Calculated properties

compound; symmetry; functional; result
KAg₂F₄; C2/c, no. 15; r²SCAN; E_f -1.76 eV per atom
Sr₂YCo₂GaO₇; Ima2, no. 46; r2SCAN+U; "yttrium 4d occupation number per atom 1.2; occupied Y 4d band centre relative to the VBM -3.73 eV; cobalt 3d occupation number per atom 7.2; occupied Co 3d band centre relative to the VBM -3.23 eV; gallium 4s occupation number per atom 0.5; occupied Ga 4s band centre relative to the VBM -6.92 eV"
MgZr₂Rh₂; P4/mbm, no. 127; r²SCAN; "reflectance at 450 nm 46 %; reflectance at 550 nm 52 %; reflectance at 633 nm 46 %; reflectance at 650 nm 46 %"
V₁₂RuGa₃; Pmmm, no. 47; r²SCAN; "minimum V–V interatomic distance 2.26 Å; nearest-neighbour V–Ru distance 2.62 Å; nearest-neighbour V–Ga distance 2.64 Å"
Ni9CuSb2; P4/mmm; r²SCAN; "avg. Bader charge (Ni) -0.08 e; avg. Bader charge (Cu) 0.03 e; avg. Bader charge (Sb) 0.34 e"
Na₂NiPtO₄; P2/m, no. 10; HSE; computed electronic band gap 2.55 eV
MgHf₆In; P4/mmm, no. 123; r²SCAN; "ε2 at 3 eV excluding the intraband (Drude) term 13; ε2 at 5 eV excluding the intraband (Drude) term 6.0"
CsNiCr2O8; P-1; r2SCAN+U; "hole effective mass along the b axis 1.6 m_0; hole effective mass at 21° from [101̄] 7.8 m_0; hole effective mass at 22° from [111] 17 m_0"
BaSnSe₂F; P4/nmm, no. 129; HSE; computed band gap with SOC 0.00 eV
Pd₁₅AuSn₄; P4/mmm, no. 123; r²SCAN; "tin 5p occupation number per atom 2.4; mean energy of the filled tin 5p states measured from the Fermi level -4.25 eV"
Ba₇Pt₅; C2/m, no. 12; r²SCAN; "modulus of rigidity (G) 12.6 GPa; modulus of elasticity in tension 33.3 GPa; Poisson's ratio ν 0.33; density 7.55 g cm⁻³; K 31.9 GPa; universal anisotropy factor AU 0.80"
Rb₂CuV₂O₄(PO₄)₂; P2₁/c, no. 14; r2SCAN+U; "mean Rb Bader volume 26.1 Å^3; mean Cu Bader volume 11.1 Å^3; mean V Bader volume 7.3 Å^3; mean P Bader volume 2.7 Å^3; mean O Bader volume 15.6 Å^3"